First-principles data

With r²SCAN, we obtain for a free-standing [100] NW (diameter 0.48 nm) of rhodium aluminide in Pm-3m, cubic (4 atoms/cell, cell formula Al2Rh2) (remark: magnetic here, unlike the bulk, perhaps spuriously) a maximum atomic magnetic moment of 0.40 Bohr magnetons, a minimum local magnetic moment (negative if antiparallel to the largest) of -0.01 Bohr magnetons and a signed sum of atomic magnetic moments in the 4-atom cell of 0.78 Bohr magnetons.
Calculations on the gas-phase dissociation SbOBr⁻ → SbBr⁻ + O with ωB97M-V//ωB97X-D3(BJ) (remark: not checked against measurements) yield a dissociation energy D_0 of 4.71 eV.
With LAK + Boltzmann transport with a constant mean free path, we obtain for BaIr2B2 in I4/mmm, tetragonal (at the r2SCAN equilibrium geometry) (remark: the same calculation in r2SCAN missed its lab check) a normal Hall coefficient at 295 K (low field along a, negative for n-type conduction) of -9.63 ×10⁻¹⁰ m³/C, a low-field ordinary Hall coefficient RH at 295 K for B ∥ c of 12.7 ×10⁻¹⁰ m³/C and an ordinary Hall effect (OHE) coefficient averaged over orientations at 295 K (weak field, negative for electrons) of -2.19 ×10⁻¹⁰ m³/C.
With transition-state theory on r2SCAN+rVV10, we obtain for the reaction Co(CO)3(NO) → O* + C3CoNO3* on bare Cu(111) (0.88 nm² cell, gas at 10 Pa) (remark: this method missed its lab check on sticking probabilities; with estimated vibrations) a kB T² d ln k/dT for the reaction from the adsorbed state at 250 °C of 0.70 eV, a log10 A (s⁻¹), reaction from the adsorbed state, 250 °C of 14.0, a log10 of the first-order rate constant for reaction of the adsorbed species, in s⁻¹, at 250 °C of 7.2, a common logarithm of the rate coefficient for the reverse process (per second) at 250 °C of -3.0 and a log10 of the forward rate per site in s⁻¹ at 250 °C, ignoring the reverse reaction of 3.5.
With transition-state theory on r2SCAN+rVV10, we obtain for the reaction SiH3(NiPr2) → SiH2(NiPr2)* + H* (SiH3(NiPr2) = (diisopropylamino)silane) at a full inhibitor layer of butanethiol (bound by BuSH → C4H9* + S* + ½ H2; 2.7 per nm²) on bare W(110) (1.48 nm² cell, gas at 10 Pa) (remark: not checked against measurements; a higher saddle may lie on the way; the inhibitors move aside, over an unknown barrier; with estimated vibrations) a kB T² d ln k/dT for the reaction from the adsorbed state at 250 °C of 0.02 eV, a log10 A (s⁻¹), reaction from the adsorbed state, 250 °C of 13.1, a log10 of the first-order rate constant for reaction of the adsorbed species, in s⁻¹, at 250 °C of 12.9, a common logarithm of the rate coefficient for the reverse process (per second) at 250 °C of 3.6 and a log10 of the reaction probability per surface collision at 250 °C of 0.0.
With r2SCAN+rVV10 with PBEsol's Born charges and ε∞, we obtain for perovskite-type SrTiO3 in which silicon replaces 1 of the titanium atoms in 4 formula units (P4/m, fully optimized at zero pressure, pseudocubic axes ordered a ≤ b ≤ c, single-domain fixed-cell response at 0 K) (remark: this method missed its lab check; omits the quantum motion that keeps real SrTiO3 non-polar) a dielectric constant along b between fields of ±1 MV/cm of 102, an induced polarisation along the b axis at 1 MV/cm of 8.97 μC/cm² and an energy stored per unit volume in a 1 MV/cm field parallel to b of 4.19 J/cm³.
Calculations on substitutional Zn on the Sn site in freestanding 1T-SnS2 monolayer with rev-vdW-DF2 (remark: the same atoms are lower as another defect; an unsure charge correction; such values missed their lab check) yield a transition level ε(2+/0) measured from the VBM of -0.01 eV, a transition level ε(2+/0) measured down from the CBM of 1.49 eV and a vacuum-referenced (+2/0) charge transition level of -6.95 eV.
Calculations on the reaction Cu* + pyridine(g) → Cu(py)* (py = pyridine) at a top Cu atom (originally bonded to 3 I) on CuI(110) (lateral cell area of 1.52 nm²) with rev-vdW-DF2//r2SCAN+rVV10 (remark: not checked against measurements; includes a rearrangement of the surface) yield a ΔE_uptake of the ligand of -0.94 eV.